r2SCAN+rVV10 run on free-standing Hf₀.₅Zr₀.₅O₂ slab (parent phase: non-polar orthorhombic Pbcn, orientation: (111), cation layers: 5), indexed on a 4.9 × 5.7 × 5.2 Å cell, Hf and Zr in alternate planes, in-plane lattice relaxed, with areas as cut, bare (remark: not checked against measurements; the film left that phase as it relaxed, and what it became depends on the search) finished: mean bond length in cation layer 1 (counted from the surface, mean of both faces) = 2.137 Å, mean bond length in cation layer 2 (counted from the surface, mean of both faces) = 2.125 Å, mean bond length in cation layer 3 (counted from the surface, mean of both faces) = 2.124 Å
PBEsol ΔSCF on r2SCAN+rVV10 geometries run on bare AlN(10-10), C atom (in C2H5; bonded to 2 H and C, and to Al of the surface) of the adsorbed product of the step ZnEt2 → ZnEt* + Et*, coverage 1.08 per nm² (remark: its lab check passed, but had no case like this; the product may have lower forms) finished: core-level C 1s binding energy (from the vacuum level of the adsorbate-free surface, calibrated to one measured line) = 288.44 eV
HSE06 + a hydrogenic model with r2SCAN's band mass run on Bi₃SbTe₆ (R3̄m, no. 166), Na interstitial defect (Naᵢ), an ordered alloy (remark: a lower state may be missing; spin-orbit coupling matters here, and is left out; this method missed its lab check) finished: transition level above valence band (+1/0) = 0.72 eV, transition level below conduction band (+1/0) = 0.00 eV
r²SCAN run on amorphous 1:2:1 indium-gallium-zinc oxide, O atom (bonded to 1 In, 1 Ga and 1 Zn; 2.74 Å from the defect) at an O vacancy holding two H (charge 0; as two H on metals; the missing O was bonded to 2 Ga and 1 Zn; nearest metals Zn at 1.7 Å, Ga at 1.9 Å, Ga at 2.1 Å, Ga at 3.1 Å and Zn at 3.3 Å) (remark: such values missed their lab check; a learned potential made the glass) finished: quadrupole coupling C_Q of ¹⁷O = 5.01 MHz, field-gradient asymmetry η = 0.74
r2SCAN + Landauer transport run on Cu-for-Ni substitution at the (011) twin boundary of MnP-structure NiSi, 1.51 solute atoms per nm² (remark: this method missed its lab check on pure metals' clean boundaries; may not be converged) finished: specific resistance added to the clean boundary's = -0.11 fΩ m², specific resistance = 1.73 fΩ m², mean electron reflection probability = 49.4 %, Landauer conductance per area = 0.2852 ×10¹⁵ S/m²
HSE run on diamond cubic Si (Fd-3m), Au on Si's site next to Te on Si's site, charge +1, spin 1, about C3v symmetry, nucleus: Si with 4 Si at 2.35 to 2.36 Å, 5.92 Å from the atom with the most spin, mean of 6 alike (remark: the ground state is unsure) finished: net spin on the atom (in its Voronoi cell) = 0.034 electrons, net s spin on the atom (in its PAW sphere) = 0.003 electrons, net p spin on the atom (in its PAW sphere) = 0.013 electrons, net d spin on the atom (in its PAW sphere) = 0.001 electrons
ωB97X-D3(BJ) run on TS of the ligand exchange Al(CH₃)₂Cl(g) + SiF₄(g) → Al(CH₃)ClF(g) + SiF₃CH₃(g), singlet path finished: magnitude of the imaginary frequency = 119 cm-1, Al-Si distance (additional bond between the two reactants) = 2.78 Å, Al-Si Mayer bond order (additional bond between the two reactants) = 0.13, total Hirshfeld charge on the first reactant's atoms = 0.06 e
r²SCAN run on hexagonal La2O3 (P-3m1), Al on La's site next to a vacancy of O, charge +2, on the O site with 6 La at 2.73 Å and the O site with 4 La at 2.37 to 2.45 Å finished: Bader charge of O (one atom 4.8 Å from the defect's centre) = -1.50 e, Bader charge of La (one atom 4.8 Å from the defect's centre) = 2.08 e, Bader charge of O (one atom 5.0 Å from the defect's centre) = -1.37 e, Bader charge of O (one atom 5.2 Å from the defect's centre) = -1.37 e, Bader charge of La (one atom 5.2 Å from the defect's centre) = 2.09 e, Bader charge of La (one atom 5.4 Å from the defect's centre) = 2.10 e
GGA-PBEsol run on Ti diffusion along the (21-31) twin boundary in hcp Ru (remark: the same calculation in r2SCAN missed its lab check) finished: segregation energy from its most stable site in bulk Ru (negative if bound) = -0.53 eV
r²SCAN run on amorphous 5:1:3 indium-gallium-zinc oxide, O atom (bonded to 1 In, 1 Ga and 2 Zn; 2.60 Å from the defect) at an O vacancy holding two H (charge 0; as two H on metals; the missing O was bonded to 2 In and 2 Zn; nearest metals In at 2.1 Å, Zn at 2.3 Å, In at 2.4 Å, Zn at 2.6 Å and Zn at 3.7 Å) (remark: not checked against measurements; a learned potential made the glass; with the core hole its sign may differ) finished: initial-state O 1s binding-energy shift (relative to its element's mean in the defect-free film) = 0.43 eV, initial-state O 1s binding-energy shift (relative to the same atom without the defect) = 0.25 eV
HSE06 (partly with r2SCAN force constants) + T-matrix and Boltzmann transport run on zinc-blende Ge₀.₅Si₀.₅, N interstitial defect (Nᵢ), ordered model, charge +1, no free-carrier scattering, 1e20 defects/cm³ (remark: the same calculation in r2SCAN missed its lab check on dopants that give free carriers; rough, as its electronic state depends on the k-points; the real, disordered material conducts heat much less well) finished: lattice thermal conductivity at 300 K (with only the defect's force-constant change, as if it had no mass) = 43.3 W/(m K)
BEEF-vdW on rev-vdW-DF2 geometries run on bare tetragonal W₂N(001), of the β-Mo₂N type, ordered monolayer of the carboxylic acid C5H10O2 (R-COOH → RCOO* + ½ H2, R = butyl), 5.46 molecules per nm², 1 per cell (remark: not checked against measurements; the uncoated surface has a lower, rebuilt form) finished: reaction energy per molecule (from the uncoated surface and the gas, negative if favourable) = -2.70 eV
HSE06-D3(BJ)//r2SCAN+rVV10 run on amorphous InGaZnO₄ surface with an OH density of 6.9 nm⁻², reaction O-Hf(NEtMe)3* + H2O → O-Hf(NEtMe)2(OH)* + HNEtMe (co-reactant's ligand exchange; following O-H* + Hf(NEtMe)4 → O-Hf(NEtMe)3* + HNEtMe; the grafted Hf is bonded to two O of the surface), 1.16 nm² cell (remark: not checked against measurements; one patch of a glass that a learned potential made; the reference surface relaxed to a lower form) finished: adsorption energy before reaction (negative if bound) = -0.90 eV, reaction energy (from the separated reactants to the separated products) = -0.24 eV, reaction energy (from the separated reactants to the separated products, at the best site found) = -0.81 eV, reaction energy (from the separated reactants to the adsorbed products, before desorption) = -1.17 eV, desorption energy of the gaseous product = 0.92 eV
r2SCAN-D4/SMD//B3LYP-D4 run on Si–Si bond oxidation by ClO⁻ in water at a Si(OH)₂-Si edge site of the H-capped Si10 cage cluster modeling Si(100), 3 further explicit waters, etchant at 1 mol/L, one-step oxidation (remark: this method missed its lab check; the change with temperature is unreliable; only the oxidant's O transfer was searched, and its Cl transfer may be much faster) finished: log10 of the Eyring rate per bond in s⁻¹ (80 °C, 1 mol/L of etchant) = 7.0
r2SCAN+rVV10//rev-vdW-DF2 run on MoF₅* on Mo₃Si(110) (Si-terminated) with 5.2 I per nm² pre-adsorbed, 1.35 nm² cell (remark: the same calculation in rev-vdW-DF2 missed its lab check on clean surfaces; an adsorbed state may be short-lived) finished: change in adsorption energy from the clean surface (positive if weaker) = 0.60 eV
PBE0-D3(BJ)//ωB97X-D3(BJ) run on gas-phase abstraction reaction of SiH(CH₃)₃ with CF₃ to give Si(CH₃)₃ and CHF₃ (remark: the same calculation in ωB97M-V missed its lab check on activation energies) finished: activation enthalpy at 298 K (from separated reactants, doublet path) = 2.9 kJ/mol